Compound & Symmetry & System & Method & Remark & Result \\
\hline
amorphous phase of In-Ga-Zn-O with 3:1:1 cation stoichiometry & - & O atom (neighbours Ga at 1.82 Å (which has 5 O), Ga at 1.85 Å (4 O), In at 2.47 Å (6 O); 2.35 Å from the defect) at an O vacancy with one H 2.8 Å away (charge -1; as H on metal; the missing O was bonded to 3 In; the metals nearest to the vacant site are In at 1.6 Å, In at 1.8 Å, In at 2.3 Å, In at 3.2 Å and Ga at 3.6 Å) & r²SCAN & such values missed their lab check; a learned potential made the glass; it may ionize in a larger cell; metals trap two of the electrons, and in HSE06 such forms are almost never as stable as charge +1 & electric quadrupole coupling constant C_Q of the O-17 nucleus 5.35 MHz; quadrupole asymmetry parameter η 0.23 \\
lone Mn adatom on an octahedrally coordinated (1T) ZrS$_2$ monolayer & - & - & r²SCAN+rVV10 & may depend on the cell and k-mesh & nearest-neighbor S distance at the lowest-energy site 2.27 angstrom; vertical adatom height in the most favourable adsorption site, referenced to the clean surface's outermost atom 0.79 angstrom; Bader charge q in the most favorable site 1.03 e; absolute Hirshfeld spin moment of the adatom at its most stable site 4.00 Bohr magnetons \\
ZrO$_2$ & No. 29 & polar orthorhombic, axes b < c < a, uniaxial tension along [100], other stresses relaxed & r²SCAN & - & lateral strain ε$_{lat}$ normal to the plane containing the load axis and [010] at 1% longitudinal tensile strain -0.2 %; lateral strain ε$_{lat}$ normal to the plane containing the load axis and [010] at 2.5% longitudinal tensile strain -0.4 %; lateral strain ε$_{lat}$ normal to the plane containing the load axis and [010] at 3.8% longitudinal tensile strain -0.4 %; lateral strain ε$_{lat}$ normal to the plane containing the load axis and [010] at 4.4% longitudinal tensile strain -0.4 %; lateral strain ε$_{lat}$ normal to the plane containing the load axis and [010] at 5% longitudinal tensile strain -0.4 %; lateral strain ε$_{lat}$ normal to the plane containing the load axis and [010] at 5.3% longitudinal tensile strain -0.3 % \\
amorphous GeS2 & - & reaction Ge-S + NH3 → Ge-NH2 + H-S of one molecule with one Ge-S bond, at the bond with the lowest transition state found & r²SCAN+rVV10 & barely checked against measurements; a learned potential made the glass; probably about 0.2 eV too low, to judge by coupled cluster on molecules; the attacked bond doesn't fully break & energy barrier relative to the most stable pre-reaction complex at the bond 1.67 eV \\
amorphous Ta2O5 with 4.7 OH per nm² & - & reaction O-Ta(NMe2)4* + H2O → O-Ta(NMe2)3(OH)* + HNMe2 (co-reactant's ligand exchange; following O-H* + Ta(NMe2)5 → O-Ta(NMe2)4* + HNMe2; the grafted Ta is bonded to one O and one OH of the surface), 1.27 nm² cell & r²SCAN+rVV10 & this method missed its lab check on barriers; a barrierless path may exist; one patch of a glass that a learned potential made & E$_a$ from the adsorbed state 0.02 eV; E$_{TS}$ relative to separated reactants -0.18 eV; ΔE‡_rev (adsorbed products) 0.72 eV \\
HI on Si-terminated tetragonal MoSi$_2$(112) in the presence of preadsorbed iodine (6.5 × 10¹⁴ atoms/cm²) & - & slab area 1.24 × 10⁻¹⁴ cm² per cell & rev-vdW-DF2 & the surface itself rearranges; the layer has a lower arrangement that the search missed & net atoms-in-molecules (AIM) charge of the adsorbate -0.03 e; ΔΦ$_{ads}$ 0.14 eV; highest harmonic vibrational frequency of the adsorbate 2031 1/cm \\
ordered Hf$_{0.5}$Zr$_{0.5}$O$_2$ & No. 7 & N at an interstitial site, total magnetic moment 0 μB for q = +5 and 1 μB for q = +4, metastable configuration at q = +5 & HISS & one charge is never the lowest (negative U); an unsure charge correction; a lower structure may be missing; the host itself traps this carrier about as well; this method missed its lab check & (+4/+5) transition level above the valence band 0.59 eV; (+4/+5) transition level below the conduction band 5.91 eV \\
clean (1$\bar{1}$02) facet of α-phase Al$_2$O$_3$ & - & ordered monolayer of the alcohol C12H26O (R-OH → RO* + H*, R = dodecyl, H* on a surface anion), areal density 4.11 nm⁻², 1-molecule supercell & rev-vdW-DF2 & - & number of gauche defects in the chains 0 per cell; average number of molecule–surface bonds 1 per molecule; molecule–substrate bond length d(O–Al) 1.83 angstrom \\